[transition-state theory on PBEsol with r2SCAN+rVV10's prefactor] single Mn atom adsorbed on Al(111) at a biaxial strain of −3% (remark: not checked against measurements; only a scale, as the barrier is under 3 kT): surface-diffusion hop rate per path, lowest-barrier direction, 25 °C = 5.9e+11 s⁻¹, surface-diffusion hop rate per path, lowest-barrier direction, 100 °C = 7.7e+11 s⁻¹, surface-diffusion hop rate per path, lowest-barrier direction, 250 °C = 1e+12 s⁻¹, surface-diffusion hop rate per path, lowest-barrier direction, 400 °C = 1.2e+12 s⁻¹
[DFT-HSE06] alpha-Al2O3 in R-3c, platinum on the aluminum site (PtAl), charge -1, spin 1, about C3 symmetry, nucleus: O with 3 Al at 1.79 to 1.92 Å and 1 Pt at 2.09 Å, 2.09 Å from the atom with the most spin, mean of 3 alike: ¹⁷O A-tensor eigenvalue of smallest magnitude = -24.4 MHz, ¹⁷O principal hyperfine coupling constant (middle by magnitude) = -24.7 MHz, principal component of A(¹⁷O) with the largest absolute value = -50.4 MHz, core-polarization contribution to the ¹⁷O isotropic hyperfine coupling constant = 6.33 MHz
[r2SCAN on HSE06 geometries] diamond cubic Si in Fd-3m, B on Si's site next to Te on Si's site, charge 0, spin 1/2, about Cs symmetry, nucleus: Te with 1 B at 2.40 Å and 3 Si at 2.64 to 2.66 Å, part of the defect, 2.66 Å from the atom with the most spin (remark: the cell is far too small for this state; sensitive to the k-mesh; the isotropic part lacks core polarization; in a test radical the isotropic part was over 25% off the all-electron value): isotropic hyperfine constant a_iso of tellurium-125 = -2828 MHz, anisotropic ¹²⁵Te hyperfine constant b (A∥ = a + 2b) = -6.71 MHz
[r2SCAN+rVV10] hydroxylated bixbyite In2O3(111), with 3.4 bridging OH per nm², reaction O-In(NMe2)2* + H2O → O-In(NMe2)(OH)* + HNMe2 (co-reactant's ligand exchange; following O-H* + In(NMe2)3 → O-In(NMe2)2* + HNMe2; the grafted In is bonded to two O of the surface), 1.78 nm² cell: zero-point vibrational contribution to the activation energy out of the adsorbed precursor state = 0.04 eV, ΔZPE of the transition state relative to the separated reactants = 0.13 eV, ZPE correction to the adsorption energy of the unreacted adsorbed state = 0.10 eV, difference in zero-point energy between the separated products and the separated reactants (products minus reactants) = 0.12 eV
[DD-PBE0] one F atom replacing one O atom in amorphous In-Ga oxide (In:Ga atomic ratio 1:5), site mean (remark: a learned potential made the glass; not checked against measurements): Fermi level, counted upwards from the conduction band minimum, at which the ion takes two electrons and parts into a neutral O vacancy and a distant ion (charge +1) = -0.07 eV
[DFT-PBEsol] stepped V(110) surface with a single Hf adatom at a close-packed step: energy at the lower step edge relative to the terrace = -1.099 eV
[DFT-PBEsol] Ta in Im-3m, random distribution of Cu on the Ta sublattice, c = 6.0/100 per lattice site: typical Cu–Cu nearest-neighbor distance = 3.62 Å, typical distance d(Cu–Ta) to the closest Ta atom = 2.76 Å, typical Ta–Ta nearest-neighbor distance = 2.80 Å
[DFT-HSE06] monoclinic HfO2, palladium on the hafnium site (PdHf), +1 charge state, S = 1/2, symmetry close to C1: total spin population on the Hf atoms = -0.02 electrons, total spin population on the O atoms = 0.97 electrons, total spin population on the Pd atoms = 0.05 electrons